ZrPtS4 [P2/m] by PBEsol → electron effective mass 0.41 m₀
AuF$_{4}$Sb [Cmmm] by r2SCAN+D3(BJ) → electron effective mass 0.64 m₀
GeLiO$_{5}$P [Pnma] by r2SCAN+D3(BJ)-ATM → electron effective mass 0.49 m₀
N$_{2}$ScY [P3m1] by PBEsol → electron effective mass 0.68 m₀
AgCl$_{6}$CsInRb [F$\bar{4}$3m] by PBE → electron effective mass 0.27 m₀
Cd2TeSe [P-4m2], -1.2% biaxial strain in the (110) plane by PBEsol → electron effective mass 0.04 m₀
AlCdScTe$_{4}$ [I$\bar{4}$] by r2SCAN → electron effective mass 0.45 m₀
InAlO3 [R3], +2.25% biaxial strain in the (0001) plane by GLLB-SC → electron effective mass 0.34 m₀
Al$_{3}$InMg$_{2}$O$_{8}$ [Cm], (100) in-plane biaxial strain of -1.6% by PBEsol+D3(BJ) → electron effective mass 0.35 m₀
hexagonal boron nitride, strained +2.25% in shear between [11$\bar{2}$0] and [1$\bar{1}$00] by optB88-vdW → electron effective mass 0.55 m₀
SnGeS3Se [P1], +1.5% biaxial strain in the (001) plane by rSCAN → electron effective mass 0.39 m₀
tetragonal strontium magnesium tungstate, (001) in-plane biaxial strain of -2.4% by GLLB-SC (remark: doubtful) → electron effective mass 1.84 m₀
Al$_{3}$GaO$_{6}$ [R$\bar{3}$] by PBEsol → electron effective mass 0.35 m₀
SnSb2Te4, sheet, +1.5% biaxial strain in its plane by r2SCAN → electron effective mass 0.11 m₀
GeS$_{6}$SiSn [Cc], biaxially strained by -3% in the (001) plane, cell otherwise fixed by LAK → electron effective mass 0.63 m₀
MnO$_{3}$Zr [R3c], biaxially strained by -3% in the (0001) plane, cell otherwise fixed by r2SCAN (remark: doubtful) → electron effective mass 1.89 m₀
Bi$_{2}$Te$_{4}$Zn, nanosheet, ε$_{biax}$ = +2.4% in plane by LDA (remark: doubtful) → electron effective mass 0.23 m₀
cuprous sulfide [Pn$\bar{3}$m] by r2SCAN → electron effective mass 0.23 m₀
Al$_{2}$Ga$_{2}$O$_{8}$Sn [C2/m], +3% axial strain in the [001] direction by revPBE → electron effective mass 0.30 m₀
Al$_{2}$CaO$_{6}$Zr [R32] by PBE (remark: doubtful) → electron effective mass 1.41 m₀
Cu$_{2}$S$_{2}$Se$_{2}$W, nanosheet, ε$_{biax}$ = +0.8% in plane by GLLB-SC → electron effective mass 1.13 m₀
AgC$_{2}$Li$_{3}$O$_{6}$ [C2/m], 12 GPa by PBE (remark: doubtful) → electron effective mass 1.05 m₀
InB2P3 [R3], +1% biaxial strain in the (11-20) plane by PBE → electron effective mass 0.40 m₀
tungsten disulphide, nanosheet, ε$_{biax}$ = -0.5% in plane by GFN1-xTB (tight binding) → electron effective mass 0.40 m₀